{"compound": "orthorhombic TiSnO₄", "space_group": "Pmn2₁, no. 31", "method": "HSE06", "calculated minimum direct energy gap [eV]": 3.50, "bandgap calculated with spin–orbit coupling (SOC) [eV]": 3.50}
{"compound": "Cs2Mg3SnP4", "space_group": "Cm", "method": "r2SCAN+rVV10", "cell volume per atom [Å³/atom]": 28}
{"compound": "monoclinic Zr₃CoSi₃", "space_group": "C2/m, no. 12", "method": "r2SCAN", "density [g/cc]": 6.00, "energy relative to the most stable decomposition products [meV atom⁻¹]": -2, "cohesive energy (E_coh) [eV atom⁻¹]": 6.04, "N(E_F) [per eV per atom]": 0.37}
{"compound": "MnSn15Te16", "space_group": "Im-3m", "method": "r2SCAN+rVV10", "ΔE_f [eV atom⁻¹]": -0.3}
{"compound": "rhombohedral CuGe₆₄", "space_group": "R3̄m, no. 166", "system": "Cl in an interstitial position (Clᵢ)", "method": "r2SCAN", "remark": "with the framework broken", "binding energy (BE) of one additional Cl atom [eV]": -1.45}
{"compound": "Ti3Si", "space_group": "P42/n", "method": "r2SCAN", "bulk modulus B [GPa]": 133}
{"compound": "rhombohedral Rb₂Sn₂O₃", "space_group": "R3̄m, no. 166", "method": "rev-vdW-DF2", "ΔE_f [eV atom⁻¹]": -1.6}
{"compound": "tetragonal BeCdSn₂As₄", "space_group": "I4̄, no. 82", "method": "r2SCAN+rVV10", "shear modulus [GPa]": 34, "elastic modulus (E) [GPa]": 87}